Computed values

crystal & case & theory & remark & Ni-P bond length within the adsorbate [Å] & F-P bond length within the adsorbate [Å] \\
\hline
Ni(PF3)4(ads) on (Ni,Si)-terminated NiSi(111) with Cl preadsorbed at 5.2 nm⁻² & supercell area of 1.54 nm² & rev-vdW-DF2 & the search may have missed a lower arrangement of the layer & 2.10 & 1.58 \\